Computed values

With r2SCAN, we obtain for fluorite-type SiO₂ (Fm3̄m) (remark: doubtful: it includes the strain energy of another functional's geometry) a relative total energy (P63/mmc phase taken as zero) of 1297 meV/atom.
With LDA, we obtain for TiSb (titanium antimonide) (Fm3̄m) (remark: doubtful: it includes the strain energy of another functional's geometry) a relative total energy (P63/mmc phase taken as zero) of 160.1 meV/atom.
Calculations on B1 N1 (Fm3̄m) with rSCAN (remark: doubtful: it includes the strain energy of another functional's geometry) yield a relative total energy (P63/mmc phase taken as zero) of 1951 meV/atom.
Calculations on anti-NiAs-type NbN (initial structure: NiAs type) with PBEsol (remark: doubtful: it includes the strain energy of another functional's geometry) yield a relative total energy (P63/mmc phase taken as zero) of -35.57 meV/atom.
With PET-OMat-S (machine-learned potential), we obtain for rocksalt GaTe (remark: doubtful: it includes the strain energy of another functional's geometry) a relative total energy (P63/mmc phase taken as zero) of 174.6 meV/atom.
Calculations on gamma-InSe (R3m) with r2SCAN+D3(BJ) (remark: doubtful: it includes the strain energy of another functional's geometry) yield a relative total energy (P63/mmc phase taken as zero) of 0.02 meV/atom.
Calculations on rock-salt GeC (Fm-3m) with PBE+D3(BJ) (remark: doubtful) yield a relative total energy (P63/mmc phase taken as zero) of 260.1 meV/atom.
With PW91, we obtain for TiZn₂ intermetallic (I4/mmm) (remark: doubtful: it includes the strain energy of another functional's geometry) a relative total energy (P63/mmc phase taken as zero) of -17.20 meV/atom.
With LDA, we obtain for Ba3Ca (Fm-3m) (remark: doubtful: it includes the strain energy of another functional's geometry) a relative total energy (P63/mmc phase taken as zero) of -8.96 meV/atom.
Calculations on CuSe (copper selenide) (Fm3̄m) with PBEsol+D3(BJ) (remark: doubtful: it includes the strain energy of another functional's geometry) yield a relative total energy (P63/mmc phase taken as zero) of -130.2 meV/atom.
With MS2, we obtain for WZ AlAs a relative total energy (P63/mmc phase taken as zero) of -283.0 meV/atom.
Calculations on InS (C2/m) with PET-OMat-S (machine-learned potential) (remark: doubtful: it includes the strain energy of another functional's geometry) yield a relative total energy (P63/mmc phase taken as zero) of 37.70 meV/atom.
With PBE+rVV10L+U, we obtain for cubic SrTiO₃ (Pm3̄m) (remark: doubtful: it includes the strain energy of another functional's geometry) a relative total energy (P63/mmc phase taken as zero) of -52.64 meV/atom.
With PET-MAD-S 1.6 (machine-learned potential), we obtain for AlN (aluminum nitride) a relative total energy (P63/mmc phase taken as zero) of -101.5 meV/atom.
With r2SCAN+rVV10, we obtain for rhombohedral graphite (C) (initialized in the C2/m phase) a relative total energy (P63/mmc phase taken as zero) of 0.22 meV/atom.
With EAM (force field), we obtain for Ag a relative total energy (P63/mmc phase taken as zero) of -0.17 meV/atom.
Calculations on HgBiO₂ (mercury bismuth oxide) (R3̄m) with MACE-MPA-0 (machine-learned potential) (remark: doubtful: it includes the strain energy of another functional's geometry) yield a relative total energy (P63/mmc phase taken as zero) of -0.42 meV/atom.
Calculations on BP (Fmm2) with LDA yield a relative total energy (P63/mmc phase taken as zero) of 9.04 meV/atom.
With LDA, we obtain for A15 V3Ga (Pm-3n) (remark: doubtful: it includes the strain energy of another functional's geometry) a relative total energy (P63/mmc phase taken as zero) of -104.7 meV/atom.
With PET-OMAD-S (machine-learned potential), we obtain for ZrN (P-6m2) a relative total energy (P63/mmc phase taken as zero) of 364.7 meV/atom.
Calculations on anti-PbCl2-type Cs₂Se with PET-OMAD-S (machine-learned potential) yield a relative total energy (P63/mmc phase taken as zero) of -27.96 meV/atom.
Calculations on ordered Mg₀.₅Zn₀.₅ (Pm3̄m) with r2SCAN (remark: doubtful: it includes the strain energy of another functional's geometry) yield a relative total energy (P63/mmc phase taken as zero) of 16.21 meV/atom.
Calculations on MgO (Fm-3m) with PBEsol yield a relative total energy (P63/mmc phase taken as zero) of -67.31 meV/atom.
With WC, we obtain for FeTe (iron telluride) (Fm3̄m) (remark: not the ground state; doubtful: it includes the strain energy of another functional's geometry) a relative total energy (P63/mmc phase taken as zero) of 347.7 meV/atom.